r2SCAN predicts that Li2MnTe2 (P-42m) has a density of 4.08 g/cm³ and a cohesive energy of 3.05 eV/atom.
r2SCAN+rVV10 predicts that trigonal Cu3BrCl2 (P3m1) has a volume of 19.9 Å³/atom.